First-principles data

Compound & Space group & Theory & Remark & Result \\
\hline
Gd3MnB7 & Cmcm & r2SCAN & - & occupation n_5d per Gd atom 2.2; EF-referenced center of mass of the occupied Gd 5d partial DOS -3.30 eV; occupation n_4f per Gd atom 7.0; EF-referenced center of mass of the occupied Gd 4f partial DOS -4.45 eV; occupation n_3d per Mn atom 5.6; EF-referenced center of mass of the occupied Mn 3d partial DOS -2.62 eV \\
KU(PO4)2 & R-3 & r2SCAN+U & - & mean atoms-in-molecules (AIM) basin volume for K 22.4 Å³; mean atoms-in-molecules (AIM) basin volume for U 15.4 Å³; mean atoms-in-molecules (AIM) basin volume for P 3.0 Å³; mean atoms-in-molecules (AIM) basin volume for O 17.4 Å³ \\
Pb3Ga10GeO20 & C2/m & r2SCAN shifted to the HSE06 gap & - & direct absorption edge (α = 1 μm⁻¹) 4.68 eV; theoretical onset–gap separation (E_onset − E_gap) 0.34 eV; direct absorption edge (α = 10 μm⁻¹) 5.12 eV; direct-transition absorption coefficient α(589 nm) 0.00 per μm; ideal solar conversion efficiency of a 0.5 micron thick PV cell without phonon-assisted absorption 0.0 % \\
CaSn2P2 & P63/mmc & r2SCAN+rVV10 & elastically unstable & D_calc 3.93 g/cm³ \\
warwickite-type MgScO(BO3) & - & r2SCAN & - & hole eff. mass (c direction) 2.4 m_e; mh* (∥ b) 3.2 m_e; hole mass along the a-axis 16 m_e \\
La4Pd2Ga5 & P2/m & r2SCAN & - & elastic shear modulus 22.4 GPa; Young's modulus E 60.1 GPa; Poisson's ratio 0.34; D_calc 6.99 g/cm³; B 63.0 GPa; Ranganathan–Ostoja-Starzewski anisotropy index 0.92 \\
KTl2MoCl6 & R-3m & r2SCAN+U+rVV10 & - & ΔE_hull 24 meV/atom; D_calc 3.91 g/cm³; formation energy with SOC -1.402 eV atom⁻¹ \\
ZrMoSi & Pnma & r2SCAN & - & CIE L* 78; CIE a* 0.00; CIE b* 3; chroma C* 3 \\
CsSO3Cl & P21/c & HSE06 & - & theoretical smallest direct gap 6.23 eV; theoretical SOC-corrected band gap 6.23 eV \\
Y2PdTe3 & Pnma & r2SCAN+rVV10 & - & minimum palladium–tellurium bond distance d_min 2.61 Å; minimum yttrium–palladium bond distance d_min 3.10 Å; minimum yttrium–tellurium bond distance d_min 3.14 Å \\
IrInH6 & C2 & r2SCAN+rVV10 & elastically unstable & 46 component of the elastic stiffness tensor in Voigt notation -0.1 GPa \\
YRh3P & I4mm & r2SCAN & - & occupation n_4d per Y atom 1.9; EF-referenced center of mass of the occupied Y 4d partial DOS -2.59 eV; occupation n_4d per Rh atom 8.3; EF-referenced center of mass of the occupied Rh 4d partial DOS -2.54 eV; occupation n_3p per P atom 3.3; EF-referenced center of mass of the occupied P 3p partial DOS -5.17 eV \\